First-principles data

formula & symmetry & case & functional & remark & result \\
\hline
Pnnm RuP2(010) on P63/mmc CuAlO2(11-20), fit 3 & - & - & r2SCAN+rVV10 & - & ideal work of separation 1.10 J m⁻²; shortest distance across the interface 2.37 Å; interface dipole (ID) 0.264 eV \\
tetragonal SnF$_4$(001) covered by trigonal TiS$_2$(0001) & - & - & r2SCAN+rVV10 & - & ideal work of separation 0.179 J m⁻²; shortest distance across the interface 3.02 Å; interface dipole (ID) -0.776 eV \\
tetragonal HgCdTe$_2$(100) [zincblende (110)] covered by orthorhombic SnS(100) & - & - & r2SCAN+rVV10 & - & ideal work of separation 0.253 J m⁻²; shortest distance across the interface 3.49 Å; interface dipole (ID) -0.123 eV \\
Fm-3m LiF(100) on P63/m Si3N4(10-10) & - & - & r2SCAN+rVV10 & - & ideal work of separation 1.43 J m⁻²; shortest distance across the interface 1.71 Å; interface dipole (ID) -3.77 eV \\
monolayer ZrS3 on TiN(110) & - & - & r2SCAN+rVV10 with HSE06 band edges & the sheet didn't stay whole; this method failed a lab check: a barrier's change between two contacts, against spectra & E$_c$ − E$_F$ at the interface 0.332 eV; E$_F$ − E$_v$ at the interface 1.69 eV \\
rhombohedral NaScO$_2$(0001) covered by L12 HfIr$_3$(111) & - & - & r2SCAN+rVV10 & this method failed a lab check: work of separation & ideal work of separation 0.583 J m⁻² \\
α-B$_6$O(10-11) covered by cubic YMg(100), fit 2 & - & - & r2SCAN+rVV10 & - & shortest distance across the interface 2.23 Å; interface dipole (ID) -1.86 eV \\
monolayer α-In2Se3 (octahedral In down) on Ir(110) & - & - & r2SCAN+rVV10 with HSE06 band edges & the sheet didn't stay whole; this method failed a lab check: a barrier's change between two contacts, against spectra & E$_c$ − E$_F$ at the interface -0.0662 eV; E$_F$ − E$_v$ at the interface 1.60 eV \\
NbGe2 on GaAs(110) & - & - & r2SCAN with HSE06 band edges & this method failed a lab check: a barrier's change between two contacts on one III–V crystal; this method failed a lab check: a barrier's change between two nitrides or other such compounds on Si or Ge & E$_c$ − E$_F$ at the interface 0.459 eV; E$_F$ − E$_v$ at the interface 0.766 eV \\
Ru(0001)/HfSiO$_4$(100) & - & - & r2SCAN+rVV10 & this method failed a lab check: a work of adhesion's change between two substrates & ideal work of separation 1.26 J m⁻²; effective work of adhesion min(W$_{sep}$, 2γ_metal) 1.26 J m⁻²; Young's contact angle 128 degrees \\
TcFeAl & I4mm & (110) surface & DFT (r2SCAN) & - & E$_{surf}$ 2.43 J m⁻² \\
InOCl/ZrSe$_3$ heterobilayer & - & - & r2SCAN+rVV10 with HSE06 band edges & this method failed a lab check: barrier for holes & E$_v$(ZrSe$_3$) - E$_v$(InOCl) 2.94 eV \\
Pnma La2TiO5(001) on P-4m2 Si3Ge(112) [diamond structure (110)] & - & - & r2SCAN+rVV10 & - & ideal work of separation 1.82 J m⁻²; shortest distance across the interface 1.67 Å; interface dipole (ID) -2.62 eV \\
cubic InAs(110)/monoclinic ZrS$_3$(001), fit 2 & - & - & r2SCAN+rVV10 with HSE06 band edges & - & E$_v$(InAs) - E$_v$(ZrS$_3$) 1.59 eV; E$_c$(InAs) - E$_c$(ZrS$_3$) -0.0813 eV \\
ML WS$_2$ contacted by Sc(0001) & - & - & r2SCAN+rVV10 with HSE06 band edges & this method failed a lab check: a barrier's change between two contacts, against spectra & E$_c$ − E$_F$ at the interface 0.676 eV; E$_F$ − E$_v$ at the interface 1.39 eV \\
cubic NaCl(110)/hexagonal MoTe$_2$(0001) & - & - & r2SCAN+rVV10 with HSE06 band edges & - & E$_v$(NaCl) - E$_v$(MoTe$_2$) -2.33 eV; E$_c$(NaCl) - E$_c$(MoTe$_2$) 3.14 eV \\